Computed values

fluorinated m-HfO₂(-111) at a coverage of 18.3 F atoms nm⁻², surface Hf atom (bonded to 7 O and F; 5.5 Å below the adsorbate-free surface's top heavy atom) beside intact adsorbed InMe3, adsorption density 0.76 nm⁻² / HSE06 ΔSCF on r2SCAN+rVV10 geometries (remark: its lab check passed, but had no case like this; the surface is metastable, as it has a lower form; partly dissociated, with a bond stretched by over 18%; its calibration, in a metal, may not carry over; at best metastable, as a reacted form is lower; a bond of the surface opens; less sure for a transition metal in a compound) / Hf 4f7/2 BE (vs. E_vac of the adsorbate-free surface, one-point calibration to experiment): 23.95 eV